Calculated properties

Formula  Space group  System  measured  Functional  Remark  Result
ordered Al0.5In0.5N  P3m1  -  -  PET-OMat-S+D3(BJ) (machine-learned potential)  -  shear modulus (Hill average) 80.22 GPa; Young's modulus (Hill average) 205.4 GPa; elastic constant C11 262.2 GPa; elastic constant C12 102.0 GPa; elastic constant C13 87.46 GPa; elastic constant C33 329.7 GPa
GaIn3N3As  P3m1  -  -  PET-MAD-S 1.6 (machine-learned potential)  -  shear modulus (Hill average) 35.37 GPa; Young's modulus (Hill average) 95.73 GPa; elastic constant C11 144.7 GPa; elastic constant C12 83.43 GPa; elastic constant C13 81.21 GPa; elastic constant C33 209.6 GPa
MgCuGaTe3  Cm  -  -  PBEsol  -  shear modulus (Hill average) 18.48 GPa; Young's modulus (Hill average) 49.10 GPa; Poisson's ratio (Hill average) 0.329; longitudinal speed of sound in a polycrystal 3.740 km/s; transverse speed of sound in a polycrystal 1.890 km/s
CdSn3S4  R-3m  -  -  PET-OMAD-S (machine-learned potential)  -  shear modulus (Hill average) 22.63 GPa; Young's modulus (Hill average) 60.58 GPa; elastic constant C11 89.11 GPa; elastic constant C12 46.55 GPa; elastic constant C13 52.06 GPa; elastic constant C33 83.74 GPa
CsCdCO3F  P-6m2  -  -  PBEsol  -  shear modulus (Hill average) 19.06 GPa; Young's modulus (Hill average) 51.71 GPa; elastic constant C11 90.81 GPa; elastic constant C12 47.62 GPa; elastic constant C13 44.98 GPa
InScZnO4  R3m  -  -  MACE-MPA-0+D3(BJ) (machine-learned potential)  -  shear modulus (Hill average) 49.05 GPa; Young's modulus (Hill average) 131.6 GPa; elastic constant C11 225.1 GPa; elastic constant C12 138.8 GPa; elastic constant C13 83.70 GPa; elastic constant C33 201.8 GPa
TaFeNi2  I4/mmm  -  -  EAM (force field)  -  shear modulus (Hill average) 74.47 GPa; Young's modulus (Hill average) 199.9 GPa; energy relative to the Amm2 structure 16.65 meV/atom; Poisson's ratio (Hill average) 0.342; longitudinal speed of sound in a polycrystal 5.022 km/s; transverse speed of sound in a polycrystal 2.462 km/s
YGa2Sb  P4/mmm  -  -  SevenNet-l3i5 (machine-learned potential)  -  shear modulus (Hill average) 11.96 GPa; Young's modulus (Hill average) 33.49 GPa; elastic constant C11 72.24 GPa; elastic constant C12 54.55 GPa; elastic constant C13 48.02 GPa; elastic constant C33 63.51 GPa
Al3NbMo4  P4/mmm  -  -  PET-OMat-S (machine-learned potential)  -  shear modulus (Hill average) 67.62 GPa; Young's modulus (Hill average) 178.2 GPa; elastic constant C11 311.1 GPa; elastic constant C12 47.78 GPa; elastic constant C13 112.1 GPa; elastic constant C33 304.5 GPa
TiPdNi4  F-43m  -  -  EAM (force field)  -  shear modulus (Hill average) 64.94 GPa; Young's modulus (Hill average) 170.6 GPa; elastic constant C11 224.9 GPa; elastic constant C12 115.9 GPa; elastic constant C44 73.01 GPa; Poisson's ratio (Hill average) 0.313
TiWAl6  C2/m  -  -  EAM (force field)  doubtful: it relaxed to a cell whose proportions differ from the given one's by over 8%  shear modulus (Hill average) 25.60 GPa; Young's modulus (Hill average) 69.53 GPa; Poisson's ratio (Hill average) 0.358; longitudinal speed of sound in a polycrystal 4.879 km/s; transverse speed of sound in a polycrystal 2.296 km/s; elastic Debye temperature 300.3 K
Hf4Ni3  P6/mmm  on the lattice of Ta4Ni3  -  MACE-MPA-0 (machine-learned potential)  -  shear modulus (Hill average) 66.22 GPa; Young's modulus (Hill average) 180.8 GPa; elastic constant C11 357.5 GPa; elastic constant C12 169.5 GPa; elastic constant C13 154.4 GPa; elastic constant C33 342.7 GPa
Hg3Bi3Te5Se  Cm  -  -  r2SCAN  doubtful: the cells may differ in a second way, such as a distortion that only some of them made, so their differences needn't come from the stated change  shear modulus (Hill average) 13.50 GPa; Young's modulus (Hill average) 35.45 GPa
Ru3NiAl6  Amm2  -  -  PET-OMat-S (machine-learned potential)  -  shear modulus (Hill average) 84.65 GPa; Young's modulus (Hill average) 216.7 GPa; Poisson's ratio (Hill average) 0.280; longitudinal speed of sound in a polycrystal 6.581 km/s; transverse speed of sound in a polycrystal 3.640 km/s; elastic Debye temperature 505.7 K
Ba4RhAu  C2/m  -  -  MACE-MPA-0 (machine-learned potential)  -  shear modulus (Hill average) 5.78 GPa; Young's modulus (Hill average) 14.71 GPa; Poisson's ratio (Hill average) 0.272; longitudinal speed of sound in a polycrystal 1.946 km/s; transverse speed of sound in a polycrystal 1.089 km/s; elastic Debye temperature 99.15 K
ZnGaAlSe3Te  P1  -  -  SevenNet-l3i5 (machine-learned potential)  -  shear modulus (Hill average) 18.75 GPa; Young's modulus (Hill average) 47.65 GPa; Poisson's ratio (Hill average) 0.271; longitudinal speed of sound in a polycrystal 3.575 km/s; transverse speed of sound in a polycrystal 2.004 km/s; elastic Debye temperature 222.0 K
Nb4Au  Fmmm  -  -  PET-OMAD-S (machine-learned potential)  -  shear modulus (Hill average) 37.85 GPa; Young's modulus (Hill average) 105.3 GPa; Poisson's ratio (Hill average) 0.391; longitudinal speed of sound in a polycrystal 4.408 km/s; transverse speed of sound in a polycrystal 1.865 km/s; elastic Debye temperature 242.5 K
NiAgIr6  P4/mmm  on the lattice of PtAgIr6  -  PET-OMat-S (machine-learned potential)  -  shear modulus (Hill average) 95.80 GPa; Young's modulus (Hill average) 251.2 GPa; elastic constant C11 322.8 GPa; elastic constant C12 175.9 GPa; elastic constant C13 168.5 GPa; elastic constant C33 321.5 GPa
LaIrC2  P4_1  -  -  PET-OMat-S (machine-learned potential)  -  shear modulus (Hill average) 48.22 GPa; Young's modulus (Hill average) 130.9 GPa; elastic constant C11 221.2 GPa; elastic constant C12 100.9 GPa; elastic constant C13 111.9 GPa; elastic constant C33 308.2 GPa
YScIn6  P4/mmm  -  -  PET-MAD-S 1.6 (machine-learned potential)  -  shear modulus (Hill average) 23.89 GPa; Young's modulus (Hill average) 62.64 GPa; elastic constant C11 81.38 GPa; elastic constant C12 41.48 GPa; elastic constant C13 42.39 GPa; elastic constant C33 81.56 GPa
Li2SiWO6  R3  -  -  PET-OMat-S (machine-learned potential)  -  shear modulus (Hill average) 39.86 GPa; Young's modulus (Hill average) 104.4 GPa; elastic constant C11 275.2 GPa; elastic constant C12 117.3 GPa; elastic constant C13 12.45 GPa; elastic constant C33 114.0 GPa
9R-barium germanate  -  -  -  SevenNet-0 (machine-learned potential)  -  shear modulus (Hill average) 54.83 GPa; Young's modulus (Hill average) 139.7 GPa; elastic constant C11 182.3 GPa; elastic constant C12 69.96 GPa; elastic constant C13 41.97 GPa; elastic constant C33 258.6 GPa
WNi8  I4/mmm  -  -  MEAM (force field)  -  shear modulus (Hill average) 98.56 GPa; Young's modulus (Hill average) 259.1 GPa; elastic constant C11 391.0 GPa; elastic constant C12 116.6 GPa; elastic constant C13 196.2 GPa; elastic constant C33 296.0 GPa
Si2Te5  C2/m  -  -  PET-MAD-S 1.6 (machine-learned potential)  -  shear modulus (Hill average) 12.06 GPa; Young's modulus (Hill average) 29.48 GPa; Poisson's ratio (Hill average) 0.222; longitudinal speed of sound in a polycrystal 2.572 km/s; transverse speed of sound in a polycrystal 1.537 km/s; elastic Debye temperature 159.1 K
Pd3In  Pm-3m  -  -  PET-MAD-S 1.6 (machine-learned potential)  -  shear modulus (Hill average) 47.12 GPa; Young's modulus (Hill average) 126.8 GPa; elastic constant C11 176.3 GPa; elastic constant C12 117.0 GPa; elastic constant C44 64.33 GPa; Poisson's ratio (Hill average) 0.345
PbTiO3 (lead titanate)  P2_1/m  -  PbTiO3 (P4mm): Young's modulus = 81 GPa (298 K); PbTiO3 (perovskite, P4mm): Poisson's ratio = 0.2 (ceramic, approximate)  PBEsol  -  shear modulus (Hill average) 32.38 GPa; Young's modulus (Hill average) 79.46 GPa; Poisson's ratio (Hill average) 0.227; longitudinal speed of sound in a polycrystal 3.718 km/s; transverse speed of sound in a polycrystal 2.209 km/s
Al2AgCu4  R3m  -  -  EAM (force field)  -  shear modulus (Hill average) 26.51 GPa; Young's modulus (Hill average) 73.33 GPa; elastic constant C11 153.2 GPa; elastic constant C12 84.98 GPa; elastic constant C13 77.65 GPa; elastic constant C33 156.0 GPa
NaLaTi2O6 (sodium lanthanum titanate)  P4/mmm  -  -  MACE-MPA-0 (machine-learned potential)  -  shear modulus (Hill average) 95.52 GPa; Young's modulus (Hill average) 245.3 GPa; elastic constant C11 330.8 GPa; elastic constant C12 100.6 GPa; elastic constant C13 130.3 GPa; elastic constant C33 319.3 GPa
Cs2AgCuBr6  I4/mmm  -  -  PET-MAD-S 1.6+D3(BJ) (machine-learned potential)  -  shear modulus (Hill average) 12.69 GPa; Young's modulus (Hill average) 31.64 GPa; elastic constant C11 45.03 GPa; elastic constant C12 21.16 GPa; elastic constant C13 7.01 GPa; elastic constant C33 33.12 GPa
Mn3Ag2  I4/mmm  -  -  PET-OMat-S (machine-learned potential)  -  shear modulus (Hill average) 37.52 GPa; Young's modulus (Hill average) 100.7 GPa; elastic constant C11 187.8 GPa; elastic constant C12 31.18 GPa; elastic constant C13 95.29 GPa; elastic constant C33 143.2 GPa
CaSn2S3  I4/mmm  -  -  PET-OMAD-S (machine-learned potential)  -  shear modulus (Hill average) 25.19 GPa; Young's modulus (Hill average) 66.08 GPa; elastic constant C11 96.98 GPa; elastic constant C12 61.45 GPa; elastic constant C13 17.16 GPa; elastic constant C33 140.0 GPa
Ga5NP4  Imm2  -  -  GFN1-xTB (tight binding)  -  shear modulus (Hill average) 39.81 GPa; Young's modulus (Hill average) 100.5 GPa; Poisson's ratio (Hill average) 0.262; Vickers hardness (empirical estimate) 6.011 GPa; longitudinal speed of sound in a polycrystal 5.598 km/s; transverse speed of sound in a polycrystal 3.177 km/s